Calculated properties

Crystal; Symmetry; Case; Theory; Lattice volume expansion due to a single hydrogen interstitial [Å³]; ΔM_tot of the cell on adding one H atom [μB]
ZnBeGe2N4; I-4, tetragonal; H_i defect; r²SCAN; 10.4; 0.00